Calculations on a surface O atom (bonded to H and Si, and to Zr of the adsorbate; donating an H bond to O; 0.1 Å below the adsorbate-free surface's top heavy atom) beside intact adsorbed ZrCl4 on α-cristobalite SiO2(101) with 4.9 single silanols per nm² (coverage 0.61 per nm²) with PBEsol ΔSCF on r2SCAN+rVV10 geometries (remark: its lab check passed, but had no case like this) yield a core-level O 1s binding energy (from the vacuum level of the adsorbate-free surface, calibrated to one measured line) of 539.07 eV and a core-level O 1s binding-energy shift (relative to the substrate's own line) of 1.13 eV.